Simulation summary

crystal & space group & case & theory & remark & result \\
\hline
the gas-phase protolysis SiH(CH3)2(OCH3) + CH3OH → SiH(CH3)(OCH3)2 + CH4 & - & - & r2SCAN-D4//ωB97X-D3(BJ) & - & reaction enthalpy at 298 K -117.6 kJ/mol \\
dizinc stannate & #91 & $\mathrm{Ag_{i}}$, in the growth that favours it most, with chemical potentials relative to the elements of 0 eV for Ag & r2SCAN with HSE06 band edges & a lower state may be missing; not checked against measurements & formation energy with Fermi level at valence band top (charge +2) -0.31 eV; formation energy with Fermi level at valence band top (charge +1) 0.82 eV; formation energy with Fermi level in mid gap 2.46 eV \\